Computed values

amorphous Ga2O3, Ga atom (bonded to 5 O; 2.39 Å from the defect) at an O vacancy holding one H (charge -1; as H on metal; the missing O was bonded to 3 Ga; nearest metals Ga at 1.8 Å, Ga at 1.9 Å, Ga at 2.4 Å, Ga at 3.3 Å and Ga at 3.6 Å) | r2SCAN (remark: such values missed their lab check; a learned potential made the glass; metals trap two of the electrons, and in HSE06 such forms are almost never as stable as charge +1; the sign means little, as η is near 1) | C_Q (e²qQ/h) of ⁷¹Ga 6.6 MHz | η (EFG) 1
BaAs$_3$ (C2/m), DFT structure at the r2SCAN level, a axis longest and c shortest | r2SCAN + Boltzmann transport with a constant mean free path (remark: this method missed its lab check; without dispersion, so weakly bound layers or chains may lie too far apart; its Fermi surface is small, so slight doping could change this greatly; it has a gap, or nearly one, in some functional, so may be no metal; so anisotropic that a polycrystal's value can lie far from the mean) | Hall carrier concentration n$_H$ at 295 K (from the magnitude of the mean R$_H$) 0.0195 ×10²² cm⁻³ | Hall mobility per nm of mean free path at 295 K 7.82 cm2/V·s
C dangling bond (backed by three Si) with added SH near the interface of SiO2 on the polar faces of 4H-SiC, 0.9 Å from the SiO$_2$/4H-SiC(000-1) C-face interface (interface 2), on the 4H-SiC side | TASK (remark: one site in one model; one charge is only metastable; a lower structure may be missing; the same calculation in HSE06 missed its lab check) | ε(+2/+1) − E$_{VBM}$, 4H-SiC -0.39 eV
tetragonal SnO$_2$ (P42/mnm) with 3.12% of the O atoms replaced by Br (1.7×10²¹ cm⁻³), periodic array of neutral dopants, at the undoped r2SCAN lattice, site symmetry m, no spin-orbit coupling | LAK on r2SCAN geometries (remark: not checked against measurements; another form is close in energy, and other methods may prefer it) | dopant scattering strength for electrons 1.90 eV from the band edge at scattering vector 0.82 Å⁻¹, as rms matrix element times cell volume 32 eV Å³
Ni3Te2 (P21/m), r2SCAN structure, axes b < a < c | r2SCAN + spin-orbit coupling + Boltzmann transport with a constant mean free path (remark: the same calculation in r2SCAN missed its lab check) | Hall carrier concentration n$_H$ at 295 K (from the magnitude of the mean R$_H$) 5.59 ×10²² cm⁻³ | Hall mobility per nm of mean free path at 295 K 0.676 cm2/V·s
the gas-phase dissociative ionization e⁻ + TiCl3(OtBu) → TiCl3⁺ + OtBu + 2 e⁻ | ωB97M-V//ωB97X-D3(BJ) (remark: not checked against measurements) | reaction threshold energy from thermochemistry at 0 K 13.20 eV
Br–Te pair (neutral atoms, isolated), lowest-energy spin-unrestricted solution found | scalar-relativistic r2SCAN | 2M_S at R = 0.7 Å 3 | 2M_S at R = 0.8 Å 1 | 2M_S at R = 0.9 Å 1 | 2M_S at R = 1 Å 1 | 2M_S at R = 1.1 Å 1 | 2M_S at R = 1.2 Å 1
bulk InP (F-43m) in which Cd substitutes for 6.25% of the In (N_Cd = 1.2×10²¹ cm⁻³), without spin-orbit coupling, r2SCAN+rVV10 cell size and shape kept as before doping, periodically spaced neutral dopants | HSE06 on r2SCAN geometries (remark: not checked against measurements) | impurity potential seen by holes 0.25 eV from E$_V$ at a crystal momentum transfer of 0.76 Å⁻¹ (rms matrix element × V$_{cell}$) 70 eV Å³
the aqueous oxidation of the Si-Si bond of Si(OH)3-SiH3 (a cluster model of silicon) by H2O2, 2 further explicit waters, etchant at 1 mol/L, multistep oxidation | ωB97M-V/SMD//B3LYP-D4 (remark: this method missed its lab check) | Gibbs free energy of association of the separated reactants into the reactant complex at 25 °C 17.4 kJ/mol | relative Gibbs energy of intermediate 1 (adduct, 25 °C, separated reactants = 0) 80.1 kJ/mol | Gibbs free energy of the second intermediate (adduct) relative to the separated reactants at 25 °C 54.5 kJ/mol | Gibbs energy of the third transition state relative to the separated reactants (Si-O forms, Si-Si breaks, O-O breaks and H transfer, 25 °C) 94.8 kJ/mol | relative Gibbs energy of the post-reaction complex (25 °C, separated reactants as zero) -537.8 kJ/mol
[Ti(OH)$_4$(H$_2$O)$_2$](aq) + C$_6$H$_5$NO$_2$ ⇌ [Ti(C$_6$H$_4$NO$_2$)(OH)$_3$(H$_2$O)](aq) + 2 H$_2$O, ligand, in any protonation state: picolinate | LC-ωPBE-D3(BJ)/SMD//B3LYP-D4 with no outer waters (remark: not checked against measurements, and ωB97M-V/SMD's mean absolute error on binding constants is 8.1 log units) | log K$_{eq}$ at 25 °C 11.2
Sc at the Σ11 [1-10] symmetric tilt grain boundary with (113) boundary plane in fcc Rh, substitutional (Rh replaced), solute loading 2.78 atoms per nm² | r2SCAN + Landauer transport (remark: this method missed its lab check on pure metals' clean boundaries; may not be converged) | solute-induced increase in specific grain boundary resistance 0.172 fΩ m² | specific resistance 0.366 fΩ m² | mean reflection coefficient for electrons 46.4 % | Landauer conductance per unit area 1.267 ×10¹⁵ S/m²
m-hafnium oxide, ruthenium at an interstitial site ($\mathrm{Ru_{i}}$), net magnetization 0 μB (q = 0), 1 μB (q = -1), metastable geometry for q = 0 | DD-r2SCAN (remark: a lower electronic state was found; one charge is never the lowest (negative U); the host also self-traps holes; such values missed their lab check) | vertical PL energy, valence band hole captured by the defect at q = -1 3.26 eV | E$_{opt}$ (vertical), hole photoionization to the valence band from charge 0 6.47 eV
amorphous-phase ZrO$_2$, reaction Zr-O + H2O → Zr-OH + H-O of one molecule with one Zr-O bond, attack on Zr bonded to 6 O, cleaving one typical 2.05 Å bond to O that links 3 Zr, at 99° and 125° to that bond | transition-state theory on r2SCAN+rVV10 (remark: not checked against measurements; a learned potential made the glass; other bonds change too; may be several orders of magnitude too high; the search is unsure in glasses with a metal; the attacked bond doesn't fully break; no tunnelling or back reaction) | log10 of the number of reactions per bond per second at 25 °C when equilibrated with the gas at 1 bar -25.7
gas-phase dissociative ionization e⁻ + Mo(NtBu)Cl → MoCl⁺ + NtBu + 2 e⁻ | B2GP-PLYP-D3(BJ)//ωB97X-D3(BJ) (remark: not checked against measurements) | reaction threshold energy from thermochemistry at 0 K 12.98 eV
Mo deposition via MoCl$_5$(g) + 5/2 Al(CH$_3$)$_3$(g) → Mo(s) + 5/2 Al(CH$_3$)$_2$Cl(g) + 5/2 CH$_3$Cl(g) | ωB97M-V with measured sublimation enthalpies (remark: this method missed its lab check) | reaction enthalpy at 298 K -3.39 eV
zirconium disilicide (ZrSi$_2$) (Cmcm), H trapped at a vacancy of Si, lowest-energy Si site, H coordinated by 2 Zr and 2 Si, vacancy formation energy included, H referenced to H$_2$ gas and Si to the pure element | PBEsol on rescaled r2SCAN geometries (remark: not checked against measurements) | E$_{sol}$ (no ZPE) 1.13 eV | solution energy with zero-point vibrational energy (ZPVE) evaluated at the r2SCAN level 1.15 eV
Sc–Pd pair (neutral atoms, isolated), lowest electronic state found, head-on collision, vs. center-of-mass energy | scalar-relativistic ωB97M-V (remark: not checked against measurements) | distance of closest approach at 1 eV 1.734 angstrom | distance of closest approach at 3 eV 1.640 angstrom | distance of closest approach at 10 eV 1.472 angstrom | distance of closest approach at 30 eV 1.273 angstrom | distance of closest approach at 100 eV 1.025 angstrom | distance of closest approach at 300 eV 0.806 angstrom
gas-phase reaction Al(CH3)ClI → AlCl + CH3I | ωB97M-V//PBE0-D3(BJ) (remark: this method missed its lab check on main-group barriers; the program warned about an electronic state) | ΔH‡(298 K), single step 395.5 kJ/mol
cubic boron nitride, nickel-on-boron substitution (NiB), most stable configuration of each charge state | HSE06 (remark: not checked against measurements) | lowest principal value of the elastic dipole tensor for q = -1, E$_F$ = E$_{VBM}$ (positive = expansive) 21.6 eV | intermediate principal value of the elastic dipole tensor (positive = expansive) for charge state -1, Fermi level at the VBM 21.6 eV | highest principal component of the elastic dipole tensor, P$_{max}$ (charge state -1, Fermi level at the valence band maximum, positive for expansion of the host) 28.8 eV
InGaZnO$_4$ quenched into the amorphous state at 270 K ps⁻¹, O atom (bonded to 3 In and 1 Zn at 2.07 to 2.24 Å), defect-free, melt-quenched sample 1 | r2SCAN (remark: such values missed their lab check; a learned potential made the glass) | electric quadrupole coupling constant C_Q of the O-17 nucleus 3.66 MHz | η (EFG) 0.56
diamond-cubic Ge (Fd-3m), vacancy of Ge, at the measured lattice, charge -3, spin 1/2, about C1 symmetry, nucleus: Ge with 3 Ge at 2.49 to 2.53 Å, with the most spin | HSE06 (remark: probably depends on the cell's size; sensitive to the k-mesh) | Voronoi spin population of the atom 0.180 electrons | atomic s spin population ρ$_s$ (PAW sphere) 0.049 electrons | site-projected net spin of p character (PAW sphere) 0.071 electrons
β-Si3N4(0001) with 6.0 NH2 and 6.0 NH per nm², etch step (*N)2(*NH)Si(NH2) + HF(g) + H2O(g) → (*N)2(*NH)SiF + H2O(g) + NH3(g) (HF replacing NH2, with H2O as the proton's relay), 1.50 nm² cell | r2SCAN+rVV10 | length of the newly formed Si-F bond in the product 1.61 angstrom
Ni single atom on freestanding graphene with a V$_6$ hole (one C6 ring removed) edged by 6 substitutional O atoms | HSE06+rVV10 on r2SCAN+rVV10 geometries (remark: the same calculation in r2SCAN+rVV10 missed its lab check; the saddle is unconfirmed) | energy of the transition state for crossing the sheet, with the free atom as zero -0.09 eV | E$_{TS}$ for penetration vs. adatom on the pristine sheet 0.48 eV
the third transition state in the aqueous oxidation of the Si-H bond of Si(SiH3)(NH2)(OH)-H (a cluster model of silicon with nitrogen) by H2O2, 3 further explicit waters, etchant at 1 mol/L, multistep oxidation; at this point: H-O forms, Si-H breaks, O-O breaks and 2 H transfers | B3LYP-D4/C-PCM | Si(central)–H(leaving) bond length 1.616 angstrom | magnitude of the imaginary vibrational frequency 708 cm^-1